DFT results

HSE predicts that the (010) surface plane of TiAl5 (C2/m) (8.5-Å-thick slab) has a computed energy band gap of 0.00 eV.
GGA-PBEsol gives a magnesium-for-ruthenium substitution (site 2 of 2) in 9R-barium ruthenium trioxide (substitution level 1/6) (remark: doubtful: the average over energy may be far from the value at the Fermi level itself, and can even change the other way) an average DOS within approximately ±0.4 eV of the Fermi level of 0.586 states/eV per atom.
HSE gives Ag7Sn3 (C2/m) a V/N of 19.7 Å3/atom.
MS0 predicts that the (110) surface plane of TaNbMoMn (P4mm) (6.6-Å-thick slab) has a computed energy band gap of 0.00 eV.
PET-MAD-S 1.6 (machine-learned potential) predicts that the (100) surface plane of Ir2Si (Pnma) (5.3-Å-thick slab) has a surface energy σ of 2.44 J m⁻².
HISS predicts that the (100) surface plane of Fe8Co2Si (C2/m) (20.6-Å-thick slab) has an average DOS within approximately ±0.2 eV of the Fermi level of 0.199 states/eV per atom, a spin polarization ratio near the Fermi energy of 8.15 % and a largest on-site spin moment of 3.282 μ_B.
HSE03 predicts that Ta2BP (P63/mmc) has an average DOS within approximately ±0.4 eV of the Fermi level of 0.185 states/eV per atom.
r²SCAN predicts that an iron-for-chromium substitution in Hf2CrN3 (P-3m1) (substitution level 1/8) has a substitution energy of 0.81 eV.